crystal	space group	system	theory	remark	result	experimental value
TiSeS	P3̄m1	neutral titanium vacancy defect (Vac_{Ti}) (next to 6 Se), 24 atoms/cell	PBE+D3(BJ)	-	N(E) within ~0.4 eV of EF 0.461 states/eV per atom	-
ditantalum silicide	I4/mcm	substitutional nickel impurity at the silicon site (Ni_{Si}), substituted fraction x = 1/8	PBEsol	-	N(E) within ~0.4 eV of EF 0.574 states/eV per atom	-
NbSiC₂	P3m1	substitutional phosphorus impurity at the carbon site (P_{C}) (site 2 of 6), substituted fraction x = 1/18	r2SCAN	-	N(E) within ~0.4 eV of EF 0.347 states/eV per atom	-
Hf₂AlTiC₄	Pmmm	-	PBE	-	N(E) within ~0.4 eV of EF 0.286 states/eV per atom	-
TaNbN	Cm	neutral Ta interstitial, 27-atom cell	MS2	-	N(E) within ~0.4 eV of EF 0.450 states/eV per atom	-
ordered WGe₀.₅Si₁.₅	Fdd2	substitutional tin impurity at the silicon site (Sn_{Si}) (next to 3 Ge, 2 Si and 5 W), substituted fraction x = 1/12	PBE	-	N(E) within ~0.4 eV of EF 0.171 states/eV per atom	-
Fe₂CoPd	P4/mmm	substitutional copper impurity at the cobalt site (Cu_{Co}), 25% Cu doping	PBE	-	N(E) within ~0.4 eV of EF 0.808 states/eV per atom; DOS spin polarization near EF -59.42 %; net μ_spin per cell 28.94 μB; maximum atom-resolved spin moment 2.844 μB	-
half-Heusler NiMnSb	F-43m	-	revPBE	-	N(E) within ~0.4 eV of EF 0.302 states/eV per atom; DOS spin polarization near EF 72.32 %; maximum atom-resolved spin moment 3.733 μB	ordered moment 3.85 μB (half-Heusler, for Mn, spin moment only, XMCD sum rules)
Ti₂GaC MAX phase	-	neutral oxygen at an interstitial site (Oᵢ), 32 atoms/cell	PBEsol	-	N(E) within ~0.4 eV of EF 0.374 states/eV per atom	-
RuPdSi₄	R3̄m	-	PBE	-	N(E) within ~0.4 eV of EF 0.351 states/eV per atom	-
ordered Sn₀.₅Ge₀.₂₅Si₀.₂₅	R3m	substitutional antimony impurity at the germanium site (Sb_{Ge}), 25% Sb doping	PBE	-	N(E) within ~0.4 eV of EF 0.245 states/eV per atom	-
Ag₅CuSn₂	Pm	substitutional lead impurity at the tin site (Pb_{Sn}) (site 1 of 2), 12.5% Pb doping	PBEsol	-	N(E) within ~0.4 eV of EF 0.259 states/eV per atom	-
NiCu₃	Fm3̄m	substitutional iron impurity at the nickel site (Fe_{Ni}), substituted fraction x = 1/8	PBE	-	N(E) within ~0.4 eV of EF 0.574 states/eV per atom; DOS spin polarization near EF -11.24 %; net μ_spin per cell 2.283 μB; maximum atom-resolved spin moment 2.726 μB	-
Y₃TlP₄	Pm3̄m	neutral phosphorus vacancy defect (Vac_{P}) (next to 6 Y), 32 atoms/cell	LDA	-	N(E) within ~0.4 eV of EF 0.341 states/eV per atom	-
Ti₂Ga	P6₃/mmc	-	PBE	-	N(E) within ~0.4 eV of EF 1.092 states/eV per atom	-
calcium pernitride	I4/mmm	-	PBEsol	-	N(E) within ~0.4 eV of EF 0.445 states/eV per atom	-
ordered Al₀.₂₅Ga₀.₇₅As	Pm3̄m	-	PBE	-	N(E) within ~0.4 eV of EF 0.502 states/eV per atom	-
Zr₂Ti₂CN₃	R3̄m	substitutional hydrogen impurity at the nitrogen site (H_{N}) (next to 3 Ti and 3 Zr), substituted fraction x = 1/12	r2SCAN	-	N(E) within ~0.4 eV of EF 0.322 states/eV per atom	-
NbW₂MoS₈	P6̄m2	substitutional arsenic impurity at the sulfur site (As_{S}) (site 1 of 4), substituted fraction x = 1/24	r2SCAN	doubtful	N(E) within ~0.4 eV of EF 0.267 states/eV per atom	-
Hf₂Zr₂CN₃	R3̄m	substitutional tantalum impurity at the zirconium site (Ta_{Zr}), substituted fraction x = 1/8	rev-vdW-DF2	-	N(E) within ~0.4 eV of EF 0.273 states/eV per atom	-
Be	P63/mmc	neutral N interstitial, 36-atom cell	PBE	-	N(E) within ~0.4 eV of EF 0.100 states/eV per atom	-
SrPbNb₂O₆	P4/mmm	substitutional bismuth impurity at the lead site (Bi_{Pb}), substituted fraction x = 1/4	PBE	-	N(E) within ~0.4 eV of EF 0.399 states/eV per atom	-
ordered Zr₀.₅Ti₀.₅N	P4/mmm	neutral zirconium on the titanium site (Zr_{Ti}), (001)-oriented, in-plane biaxial strain of +1.5%, supercell size 32 atoms	r2SCAN	-	N(E) within ~0.4 eV of EF 0.386 states/eV per atom	-
ThSbSe	P4/nmm	neutral selenium vacancy defect (Vac_{Se}), 24 atoms/cell	LDA	-	N(E) within ~0.4 eV of EF 0.645 states/eV per atom	-